{"formula": "Ta2Co3NiSi4", "sg": "P-4m2", "xc": "PET-OMat-S (machine-learned potential)", "formation energy from the elements [eV per atom]": -0.49}
{"formula": "BaSrHfS4", "sg": "P21/m", "xc": "DFT-r2SCAN", "formation energy from the elements [eV per atom]": -2.14}
{"formula": "ZrIrSi", "sg": "P-62m", "xc": "DFT-PBEsol", "formation energy from the elements [eV per atom]": -1.14}
{"formula": "Bi5SiS4", "sg": "I4/m", "xc": "rMS-RPBEl", "remark": "doubtful: it includes the strain energy of another functional's geometry", "formation energy from the elements [eV per atom]": 0.11}
{"formula": "MgGeAs2", "sg": "I-42d", "xc": "MACE-MPA-0 (machine-learned potential)", "formation energy from the elements [eV per atom]": -0.27}
{"formula": "Hg2Zn5S7", "sg": "R3m", "xc": "DFT-r2SCAN", "formation energy from the elements [eV per atom]": -0.75}
{"formula": "Zr2AuAg", "sg": "Pmma", "xc": "MS-PBEl", "remark": "doubtful: it includes the strain energy of another functional's geometry", "formation energy from the elements [eV per atom]": -0.42}
{"formula": "AuZn5", "sg": "P-62m", "xc": "DFT-HSE06", "remark": "doubtful: it includes the strain energy of another functional's geometry", "formation energy from the elements [eV per atom]": -0.13}
{"formula": "In2Ga2Bi2AsSb", "sg": "C2", "xc": "DFT-PBEsol", "formation energy from the elements [eV per atom]": -0.03}
{"formula": "Pb2FeAsO6", "sg": "Fm-3m", "xc": "DFT-r2SCAN", "remark": "not the ground state", "formation energy from the elements [eV per atom]": -1.39}
{"formula": "AuBiAs", "sg": "P213", "xc": "DFT-r2SCAN", "formation energy from the elements [eV per atom]": 0.00}
{"formula": "LaMn2GeSi", "sg": "I4mm", "case": "in the ferromagnetic phase", "xc": "WC", "remark": "doubtful: it includes the strain energy of another functional's geometry", "formation energy from the elements [eV per atom]": -0.52}
{"formula": "MoZnO2", "sg": "R-3m", "xc": "DFT-r2SCAN", "formation energy from the elements [eV per atom]": -1.37}
{"formula": "ZrFe6Ge4Si2", "sg": "P6/mmm", "xc": "PET-OMat-S (machine-learned potential)", "formation energy from the elements [eV per atom]": -0.36}
{"formula": "Zn2TiSe4", "sg": "I-42m", "xc": "DFT-PBEsol", "formation energy from the elements [eV per atom]": -0.69}
{"formula": "TaNb2MoS8", "sg": "P-6m2", "xc": "MACE-MPA-0 (machine-learned potential)", "remark": "doubtful: it includes the strain energy of another functional's geometry", "formation energy from the elements [eV per atom]": -0.97}